r2SCAN meta-GGA gives Cr dissolved in molybdenum mononitride (Pnma, #62) (rich limits from the elemental reference phases or the onset of spontaneous vacancy formation, neglecting secondary compound phases) (remark: this method missed its lab check; the perfect host can distort, which makes this less sure; this route is in doubt) an equilibrium activation energy for diffusion by the Mo vacancy mechanism, relative to its most stable site (Mo-rich limit) of 3.36 eV and an equilibrium activation energy for diffusion by the Mo vacancy mechanism, relative to its most stable site (N-rich limit) of 2.34 eV.